gas-phase reaction SiH3(NMe2) + NH3 → SiH3(NH2) + HNMe2 by ωB97M-V//PBE0-D3(BJ) (remark: not checked against measurements; the barrier from the reactants' complex may be much higher) => H$_{TS}$ − ΣH(separated reactants) at 298 K, one step 106.1 kJ/mol, single-step Gibbs energy of the transition state relative to separated reactants at 298 K and 1 bar 155 kJ/mol, single-step Gibbs energy of the transition state relative to separated reactants at 500 K and 1 bar 189 kJ/mol, single-step Gibbs energy of the transition state relative to separated reactants at 700 K and 1 bar 221 kJ/mol
gas-phase reaction TiCl3(NEt2) → TiCl3(NHEt) + C2H4 by ωB97M-V//PBE0-D3(BJ) (remark: not checked against measurements) => one-step enthalpic barrier at 298 K 293.6 kJ/mol, G$_{TS}$ − G$_{reactants}$ at 298 K and 1 bar, single step 292 kJ/mol, G$_{TS}$ − G$_{reactants}$ at 500 K and 1 bar, single step 290 kJ/mol, G$_{TS}$ − G$_{reactants}$ at 700 K and 1 bar, single step 288 kJ/mol
gas-phase ligand exchange SiCl4 + SiH2Cl2 → SiHCl3 + SiHCl3 by PW6B95-D3(BJ)//ωB97X-D3(BJ) (remark: not checked against measurements) => enthalpy of activation at 298 K (singlet pathway, from separated reactants) 169.9 kJ/mol
gas-phase reaction SiF2(CH3)2 → SiF2CH2 + CH4 by optB88-vdW//PBE0-D3(BJ) (remark: the same calculation in ωB97M-V missed its lab check on main-group barriers) => enthalpy barrier at 298 K for one step 361.4 kJ/mol
gas-phase reaction NiBr2 + H2 → NiHBr + HBr by r2SCAN-D4//PBE0-D3(BJ) (remark: not checked against measurements; the saddle lies below the separated products; oxidative addition wasn't searched) => H$_{TS}$ − ΣH(separated reactants) at 298 K, one step 124.9 kJ/mol
gas-phase reaction SiCl3(NMe2) → SiHCl3 + MeN=CH2 by r2SCAN-D4//PBE0-D3(BJ) (remark: not checked against measurements) => one-step enthalpic barrier at 298 K 300.8 kJ/mol
gas-phase oxygen atom transfer reaction MoOCl$_{4}$ + CO → MoCl$_{4}$ + CO$_{2}$ by r2SCAN-D4//ωB97X-D3(BJ) (remark: the same calculation in ωB97M-V missed its lab check on activation energies; a far lower saddle may exist) => enthalpy of activation at 298 K (singlet pathway, from separated reactants) 121.5 kJ/mol
MoO$_{2}$I$_{2}$ + CH$_{3}$OH → MoO$_{2}$(CH$_{3}$O)I + HI (gas-phase protonolysis) by CCSD(T)//ωB97X-D3(BJ) (remark: the same calculation in ωB97M-V missed its lab check on activation energies; its basis overbinds saddles with such heavy atoms, so the barrier is probably too low) => enthalpy of activation at 298 K (singlet pathway, from separated reactants) 41.1 kJ/mol
gas-phase reaction GeH3(SiH3) → GeH2 + SiH4 by PBE0-D3(BJ) (remark: the same calculation in ωB97M-V missed its lab check; the saddle lies below the separated products) => one-step enthalpic barrier at 298 K 145.5 kJ/mol, entropy of activation at 298 K and 1 bar (one step) 7 J/(mol K)
the gas-phase reaction SiI2(CH3)2 → SiI2CH2 + CH4 by ωB97M(2)//PBE0-D3(BJ) (remark: the same calculation in ωB97M-V missed its lab check on main-group barriers) => enthalpy barrier at 298 K for one step 392.0 kJ/mol
gas-phase reaction InH2(OiPr) → InH2(OH) + propene by r2SCAN-D4//PBE0-D3(BJ) (remark: not checked against measurements) => one-step enthalpic barrier at 298 K 233.5 kJ/mol
formation of IrH(CH$_{2}$CHCH$_{2}$)(NH$_{2}$)(CO)$_{3}$ from Ir(CH$_{2}$CHCH$_{2}$)(CO)$_{3}$ and NH$_{3}$ by gas-phase oxidative addition by PW6B95-D3(BJ)//ωB97X-D3(BJ) (remark: the same calculation in ωB97M-V missed its lab check on activation energies) => enthalpy of activation at 298 K (singlet pathway, from separated reactants) 187.8 kJ/mol
gas-phase reaction Al(CH2CHCH2)(N(CH3)2)2 → Al(N(CH3)2) + CH3N(CH3)CH2CHCH2 by ωB97M-V//PBE0-D3(BJ) (remark: this method missed its lab check on main-group barriers; the saddle lies below the separated products) => enthalpy barrier at 298 K for one step 173.7 kJ/mol
gas-phase reaction InEt3 → InHEt2 + C2H4 by ωB97M-V//PBE0-D3(BJ) (remark: not checked against measurements) => one-step enthalpic barrier at 298 K 141.5 kJ/mol, G$_{TS}$ − G$_{reactants}$ at 298 K and 1 bar, single step 149 kJ/mol, G$_{TS}$ − G$_{reactants}$ at 500 K and 1 bar, single step 152 kJ/mol, G$_{TS}$ − G$_{reactants}$ at 700 K and 1 bar, single step 155 kJ/mol
gas-phase reaction ZrCl3(OMe) → ZrHCl3 + HCHO by PBE0-D3(BJ) (remark: not checked against measurements; the saddle lies below the separated products) => one-step enthalpic barrier at 298 K 259.3 kJ/mol, entropy of activation at 298 K and 1 bar (one step) 6 J/(mol K)
metathesis reaction Zn(C$_{2}$H$_{5}$)$_{2}$ + Si$_{2}$H$_{6}$ → ZnH(C$_{2}$H$_{5}$) + CH$_{3}$CH$_{2}$SiH$_{2}$SiH$_{3}$ in the gas phase by PW6B95-D3(BJ)//ωB97X-D3(BJ) (remark: not checked against measurements) => enthalpy of activation at 298 K (singlet pathway, from separated reactants) 112.4 kJ/mol